{"formula": "Si3C", "sg": "P3m1", "case": "neutral Si vacancy (site 8 of 9), 36-atom cell", "xc": "WC", "D(E) averaged from about 0.4 eV below to about 0.4 eV above EF [states/eV per atom]": 0.169}